DFT results

Calculations on BaCa2Zn2 (space group No. 65) with r²SCAN yield a calculated band gap of 0.00 eV. With r2SCAN+U, we obtain for Cs2LaPu3O12 (space group C2/m) a calculated band gap of 1.51 eV. With HSE06, we obtain for AlBaCeS4 (space group No. 11) a calculated band gap of 2.61 eV. With HSE06, we obtain for Tl5USe4 (space group C2/m) a calculated band gap of 0.00 eV.